Formula	System	Method	Remark	¹¹⁵In quadrupolar coupling constant C_Q [MHz]
amorphous InGaZnO4 of low density (5.24 g/cm³)	In atom (bonded to 4 O at 2.04 to 2.28 Å), defect-free, quenched sample 2	r2SCAN with semicore states	such values missed their lab check, which had only other elements; a learned potential made the glass	-476